DFT results

[DFT-r2SCAN] TiNbAuGa [Pmmm]: volume = 16.5 Å^3/atom
[DFT-HSE06] K3GaSe3 [C2/m]: calculated electronic band gap = 3.17 eV
[DFT-r2SCAN] La2IrPd3Ga4 [P-4m2]: plasma frequency ω_p = 4.21 eV, Fermi velocity v_F (rms) = 4.53 ×10⁵ m/s, figure of merit ρ_0λ = 13.4 ×10⁻¹⁶ Ω m², min. plasma freq. = 2.76 eV, Drude plasma energy (maximum over directions) = 4.77 eV, ρλ product along the best axis = 10.4 ×10⁻¹⁶ Ω m²
[DFT-r2SCAN] Sc4SbPSe2 [P2/m]: R(450 nm) = 32 %, R(550 nm) = 33 %, R(633 nm) = 32 %, R(650 nm) = 32 %
[DFT-r2SCAN] CeY2UO8 [Pmmm]: number of electrons in occupied 6d states per U atom = 1.5, centroid of the occupied U 6d PDOS (E_VBM = 0) = -3.89 eV, number of electrons in occupied 5f states per U atom = 2.4, centroid of the occupied U 5f PDOS (E_VBM = 0) = -2.11 eV, number of electrons in occupied 2p states per O atom = 4.7, centroid of the occupied O 2p PDOS (E_VBM = 0) = -2.21 eV
[DFT-r2SCAN] CoRu3 [P-6m2]: number of electrons in occupied 3d states per Co atom = 7.7, E_F-referenced center of mass of the occupied Co 3d partial DOS = -2.55 eV, number of electrons in occupied 4d states per Ru atom = 7.2, E_F-referenced center of mass of the occupied Ru 4d partial DOS = -3.30 eV
[DFT-HSE06] CsBaAs3 [C2/m]: calculated electronic band gap = 1.08 eV
[r²SCAN+U+rVV10] CsMnICl6 [C2]: saturation magnetisation μ_0M_s = 0.12 T